Calculations on cobalt tungsten phosphide (CoWP) in Pnma, No. 62 with GGA-PBEsol (remark: doubtful: it includes the strain energy of another functional's geometry) yield a formation enthalpy of -0.5 eV per atom.
Calculations on Si$_3$Ge$_2$C$_3$ in Fmm2, No. 42 with GGA-PBEsol yield a formation enthalpy of 0.3 eV per atom.
With GGA-PBE, we obtain for AgTeSe$_2$ in I4/mmm, No. 139 a formation enthalpy of 0.0 eV per atom.
With GGA-PBEsol, we obtain for NaLiTaNbO6 in R3 a formation enthalpy of -2.7 eV per atom.
Calculations on zirconium titanium oxide (Zr$_5$TiO$_6$) in P$\bar{6}$, No. 174 with MACE-MPA-0 (machine-learned potential) yield a formation enthalpy of -2.5 eV per atom.
Calculations on a sheet of 1T-TiSe2 in P-3m1 (1 layer) with rev-vdW-DF2 yield a formation enthalpy of -1.1 eV per atom.
Calculations on indium aluminum oxide (InAlO$_3$) in R3c, No. 161 with SevenNet-0 (machine-learned potential) yield a formation enthalpy of -2.3 eV per atom.
Calculations on ordered Mg$_{0.5}$Cd$_{0.5}$Te in I$\bar{4}$2d, No. 122 with MACE-MPA-0 (machine-learned potential) yield a formation enthalpy of -0.7 eV per atom.
Calculations on intermetallic Ag$_3$In$_4$ in Amm2, No. 38 with AM05 (remark: doubtful: it includes the strain energy of another functional's geometry) yield a formation enthalpy of 0.0 eV per atom.
With GGA-PBE, we obtain for Pb4Sn4S4TeSe3 in R3m a formation enthalpy of -0.5 eV per atom.
With GGA-PBEsol, we obtain for SrGaAl2As in P3m1 a formation enthalpy of -0.4 eV per atom.
Calculations on PtSn4-type IrSn$_4$ with PET-OMat-S (machine-learned potential) yield a formation enthalpy of -0.2 eV per atom.
With GGA-PBE, we obtain for lithium hafnium oxide (Li$_2$HfO$_3$) in C2/c, No. 15 a formation enthalpy of -2.8 eV per atom. As measured, it has a formation enthalpy of -1774 kJ/mol (monoclinic, 298 K).
With MACE-MPA-0 (machine-learned potential), we obtain for ordered TiNiGe$_{0.5}$Si$_{0.5}$ in Pmn2$_1$, No. 31 a formation enthalpy of -0.8 eV per atom.
Calculations on ordered Sn$_{0.375}$Si$_{0.125}$Ge$_{0.5}$ in P$\bar{4}$3m, No. 215 with AM05 yield a formation enthalpy of 0.1 eV per atom.
With LAK, we obtain for Na2WO4 in Fd-3m a formation enthalpy of -2.4 eV per atom. Experimentally, it has a formation enthalpy of -1546.8 kJ/mol (cubic, 298 K).
Calculations on TaTi$_2$Si$_3$C$_6$ in P3m1, No. 156 with LDA (remark: doubtful: it includes the strain energy of another functional's geometry) yield a formation enthalpy of -0.1 eV per atom.
Calculations on Al$_4$B$_4$N$_4$AsP$_3$ in P$\bar{6}$m2, No. 187 with MACE-MPA-0+D3(BJ) (machine-learned potential) (remark: doubtful: it relaxed to a cell whose proportions differ from the given one's by over 8%) yield a formation enthalpy of -0.4 eV per atom.
Calculations on intermetallic Pd$_2$CoCuIn$_8$ in P422, No. 89 with revPBE yield a formation enthalpy of -0.1 eV per atom.
With PET-MAD-S 1.6 (machine-learned potential), we obtain for Ca$_3$Hg$_3$AsP$_2$ in P$\bar{6}$2m, No. 189 a formation enthalpy of -0.7 eV per atom.
With SevenNet-0+D3(BJ) (machine-learned potential), we obtain for ordered SnS$_{1.5}$Se$_{0.5}$ in P2$_1$/m, No. 11 a formation enthalpy of -0.5 eV per atom.
With PBE+D3(BJ), we obtain for ordered In$_{0.5}$Ga$_{0.5}$S$_{0.5}$Se$_{0.5}$ in R3m, No. 160 a formation enthalpy of -0.6 eV per atom.
With GGA-PBE, we obtain for CdZnGeO$_4$ in Pmma, No. 51 a formation enthalpy of -1.3 eV per atom.
Calculations on Mo$_4$Al$_2$CN in P$\bar{3}$m1, No. 164 with MACE-MPA-0 (machine-learned potential) yield a formation enthalpy of -0.2 eV per atom.
Calculations on In$_6$Ga$_6$S$_6$Te$_5$Se in P31m, No. 157 with LDA (remark: doubtful: it includes the strain energy of another functional's geometry) yield a formation enthalpy of -0.4 eV per atom.
With GGA-PBE, we obtain for scandium indium oxide (ScInO$_3$) in P$\bar{3}$m1, No. 164 a formation enthalpy of -2.4 eV per atom.
With PET-OMAD-S (machine-learned potential), we obtain for InBGa$_4$Al$_6$Sb$_{12}$ in Cm, No. 8 a formation enthalpy of 0.0 eV per atom.
Calculations on ordered Al$_{0.75}$Ga$_{0.25}$As in P$\bar{4}$3m, No. 215 with PET-MAD-S 1.6 (machine-learned potential) yield a formation enthalpy of -0.6 eV per atom.
With WC, we obtain for beryllium yttrium arsenide (Be$_3$Y$_2$As$_4$) in P$\bar{6}$m2, No. 187 a formation enthalpy of -0.5 eV per atom.
With MACE-MPA-0 (machine-learned potential), we obtain for intermetallic In$_3$Sn in I4/mmm, No. 139 a formation enthalpy of 0.0 eV per atom.
With GGA-PBEsol, we obtain for intermetallic CoCu$_3$ in Cmcm, No. 63 a formation enthalpy of 0.1 eV per atom.
With GGA-PBEsol, we obtain for PdNiGeSi in P2$_1$/m, No. 11 a formation enthalpy of -0.5 eV per atom.